{"formula": "SrZnB2O5", "sg": "C2", "xc": "PBEsol", "remark": "doubtful", "m_h* (harmonic average over directions) [m_0]": 2.550}
{"formula": "Al3As2GaPSb", "sg": "Pm", "case": "-0.5% biaxial strain parallel to (001)", "xc": "HSE06", "calculated direct band gap [eV]": 0.941, "total energy per atom referenced to zero strain [meV atom⁻¹]": 0.598, "mean in-plane stress σ_∥ (positive = tensile) [GPa]": -0.809}